{"formula": "β-Si3N4(0001) terminated with 6.0 NH2/nm² and 6.0 NH/nm²", "case": "etch step (*N)2Si(OH)2 + H3PO4(g) → (*N)Si(OH)2(OPO(OH)2)···*NH (H3PO4 adding across the Si-N back bond; once the site has reacted with 1 H2O; the site also has a dative bond to *NH2), 1.50 nm² supercell", "xc": "ωB97M-V//r2SCAN+rVV10", "remark": "not checked against measurements; other bonds change too", "product energy relative to the isolated reactants, at the most favourable site found [eV]": -2.09}
{"formula": "gaseous NbCl5(C2H4)", "case": "name: pentachloro(ethylene)niobium", "xc": "ωB97X-D3(BJ)", "largest ∠Cl–Nb–Cl [°]": 169}
{"formula": "fluorine-terminated anatase TiO2(101) (5.2 terminal F/nm², 5.2 bridging F/nm²)", "case": "C atom (bonded to 3 H and C) of intact adsorbed EtOH, adsorbed at a surface density of 0.86 × 10¹⁴ per cm²", "xc": "HSE06 ΔSCF on r2SCAN+rVV10 geometries", "remark": "not checked against measurements", "C 1s chemical shift relative to C bonded to 3 H and C in gas-phase EtOH [eV]": 0.56}
{"formula": "clean Rh(111) surface", "case": "N atom (bonded to O and Co) of intact adsorbed Co(CO)3(NO), adsorbed at a surface density of 1.01 × 10¹⁴ per cm²", "xc": "PBEsol ΔSCF on r2SCAN+rVV10 geometries", "remark": "its lab check passed, but had no case like this; at best metastable, as a reacted form is lower", "N 1s binding energy (referenced to the Fermi level, calibrated to one measured line) [eV]": 400.46}
{"formula": "hydroxylated monoclinic HfO2(-111), with 2.3 terminal OH and 2.3 bridging OH per nm²", "case": "band of the symmetric C-O stretch of O bonded to C and Hf (mixed with the C-C stretch of C bonded to C and two O; one mode per cell) at the reacting site after the step OH* + CF3COOH → O2CCF3* + H2O, 1.3 nm² cell", "xc": "r2SCAN+rVV10", "remark": "the product may have lower forms", "bond length averaged over the stretching bonds [Å]": 1.259, "bond-parallel Cartesian force constant k∥ between the two bonded atoms [eV/Å²]": 45.4, "fraction of the band's vibrational character from the assigned motion [%]": 58}
{"formula": "B4 Co2 Mo1", "sg": "Immm", "case": "Fuchs–Sondheimer p = 0, no grain-boundary scattering, averaged over orientations", "xc": "r2SCAN + a Boltzmann size-effect model", "remark": "not checked against measurements; its bulk resistivity comes from a calculation that missed its lab check", "resistivity of a 5 nm wide square wire at 295 K [μΩ-cm]": 44.0, "resistivity of a 10 nm wide square wire at 295 K [μΩ-cm]": 27.8, "resistivity of a 20 nm wide square wire at 295 K [μΩ-cm]": 19.5, "resistivity of a 50 nm wide square wire at 295 K [μΩ-cm]": 14.6}
{"formula": "aqueous-phase scission of the hafnium–oxygen bond in HfF3-OHf(OH)3 (a molecular model for HfO2) by H2O2 (whose oxygen–oxygen bond stays intact)", "case": "3 additional explicit H₂O, etchant at 1 mol L⁻¹, path starting with binding of the new group at the metal center", "xc": "PBE0-D3(BJ)/SMD//B3LYP-D4", "remark": "this method missed its lab check; includes the metal's uptake of water; the metal may hold too few waters; forms with a further bridge, which can be much lower, were left out", "Gibbs free energy change at 25 °C on going from the separated reactants to transition state 4 (breaking of the Hf-O bond) [kJ/mol]": -56.9, "Gibbs free energy of the product complex relative to the separated reactants at 25 °C [kJ/mol]": -85.9}
{"formula": "a 6-layer stack of BN in Ab Ca Ab Bc Ab Bc stacking", "case": "sites lettered from the bottom, anions in capitals", "xc": "optB86b-vdW", "remark": "not checked against measurements", "calculated band gap [eV]": 4.18}